{"formula": "trigonal CsTlBa2V2O8(01-11) surface", "sg": "P3", "xc": "r2SCAN", "surface energy [J/m^2]": 0.3}
{"formula": "tetragonal SiSF8(210) surface", "sg": "P-4", "xc": "r2SCAN+rVV10", "surface energy [J/m^2]": 0.0}
{"formula": "tetragonal gallium(III) arsenate(110) surface", "sg": "I41md", "xc": "r2SCAN", "surface energy [J/m^2]": 0.8}
{"formula": "Zr2GaC", "sg": "P63/mmc", "case": "(20-21) surface", "xc": "r2SCAN", "surface energy [J/m^2]": 1.9}
{"formula": "orthorhombic RbCuCdTe2(210) surface", "sg": "Pnma", "xc": "r2SCAN+rVV10", "surface energy [J/m^2]": 0.4}
{"formula": "tetragonal Mg2CuGa4(214) surface", "sg": "P4/mmm", "xc": "r2SCAN", "surface energy [J/m^2]": 0.7}
{"formula": "tetragonal LaNiRuP2(103) surface", "sg": "I-4m2", "xc": "r2SCAN", "surface energy [J/m^2]": 1.0}
{"formula": "tetragonal Mg2SeS(100) surface", "sg": "P-4m2", "xc": "r2SCAN", "surface energy [J/m^2]": 0.6}
{"formula": "(ClF2)(PF6)", "sg": "P-1", "case": "(140) surface", "xc": "r2SCAN+rVV10", "surface energy [J/m^2]": 0.2}
{"formula": "triclinic (BF3)(CF4)2(ClO2F)", "sg": "P1", "case": "(1-10) surface", "xc": "r2SCAN+rVV10", "surface energy [J/m^2]": 0.1}
{"formula": "tetragonal NiPtS2(352) surface", "sg": "P42/m", "case": "NSP calculation", "xc": "r2SCAN", "surface energy [J/m^2]": 1.0}
{"formula": "cubic AgPb2IO6(100) surface", "sg": "Pa-3", "xc": "r2SCAN+U", "remark": "perhaps lowered by a distortion", "surface energy [J/m^2]": 0.5}
{"formula": "Rb4Ga4Ge19", "sg": "P-43n", "case": "(221) surface", "xc": "r2SCAN", "remark": "may be polar", "surface energy [J/m^2]": 0.9}
{"formula": "orthorhombic CdSnAsP(110) surface", "sg": "I212121", "xc": "r2SCAN+rVV10", "surface energy [J/m^2]": 0.8}
{"formula": "HfGeS4", "sg": "C2/m", "case": "(001) surface", "xc": "r2SCAN", "surface energy [J/m^2]": 0.0}
{"formula": "tetragonal La3RuN5(111) surface", "sg": "I4/mcm", "xc": "r2SCAN+rVV10", "surface energy [J/m^2]": 1.2}
{"formula": "orthorhombic CsRbIr2Ta2O12(101) surface", "sg": "Imm2", "xc": "r2SCAN", "remark": "may be polar", "surface energy [J/m^2]": 0.9}
{"formula": "orthorhombic MgZn2O3(100) surface", "sg": "Cmc21", "xc": "r2SCAN", "surface energy [J/m^2]": 1.2}
{"formula": "tetragonal ScAsS(101) surface", "sg": "P4/nmm", "xc": "r2SCAN", "surface energy [J/m^2]": 0.6}
{"formula": "rhombohedral ZnSi2S(01-12) surface", "sg": "R3m", "xc": "r2SCAN+rVV10", "remark": "may be polar", "surface energy [J/m^2]": 1.2}
{"formula": "hexagonal ZnMoN2(20-23) surface", "sg": "P63mc", "xc": "r2SCAN", "remark": "may be polar", "surface energy [J/m^2]": 2.1}
{"formula": "W5Mo", "sg": "P-3m1", "case": "(01-12) surface", "xc": "r2SCAN+rVV10", "surface energy [J/m^2]": 3.8}
{"formula": "hexagonal SrAl2As2(21-30) surface", "sg": "P63/mmc", "xc": "r2SCAN", "surface energy [J/m^2]": 0.8}
{"formula": "Cu6AsSe", "sg": "P4mm", "case": "(001) surface", "xc": "r2SCAN+D4", "surface energy [J/m^2]": 0.3}
{"formula": "tetragonal HoNiZnSi2(103) surface", "sg": "I-4m2", "case": "NSP calculation", "xc": "r2SCAN", "surface energy [J/m^2]": 1.4}
{"formula": "hexagonal silicon sesquitelluride(11-20) surface", "sg": "P6122", "xc": "r2SCAN", "surface energy [J/m^2]": 0.0}
{"formula": "cubic Ca8Pd7Ag(110) surface", "sg": "Pm-3m", "xc": "PBEsol", "surface energy [J/m^2]": 0.8}
{"formula": "monoclinic Na2CaCrRe2B6P12(101) surface", "sg": "Cm", "case": "NSP calculation", "xc": "r2SCAN", "remark": "may be polar", "surface energy [J/m^2]": 1.6}
{"formula": "trigonal CoAl5Te3O18(11-21) surface", "sg": "P321", "case": "NSP calculation", "xc": "r2SCAN", "remark": "may be polar", "surface energy [J/m^2]": 1.7}
{"formula": "orthorhombic magnesium orthostannate(010) surface", "sg": "Pbam", "xc": "r2SCAN", "surface energy [J/m^2]": 1.1}
{"formula": "orthorhombic LaSiP3(120) surface", "sg": "Pna21", "xc": "r2SCAN", "surface energy [J/m^2]": 0.7}
{"formula": "cubic Sr3PbO4(210) surface", "sg": "I-43m", "xc": "r2SCAN", "surface energy [J/m^2]": 0.7}